Task: estimate the PBEsol on HSE06 geometries result for the F$_{\mathrm{i}}$–N$_{\mathrm{C}}$ center in 4H-SiC (P6$_{3}$mc) (4H polytype, charge +1, spin 1/2, on the quasi-cubic site of C, about Cs symmetry, nucleus: C with 4 Si at 1.87 to 1.91 Å, 2.55 Å from the atom with the most spin, mean of 2 alike) (remark: this charge is never the stable one).
Answer: isotropic ¹³C hyperfine coupling constant 19.2 MHz, axial component b of the carbon-13 hyperfine tensor (A∥ = a + 2b) 8.23 MHz and net spin within the atom's Voronoi cell 0.076 electrons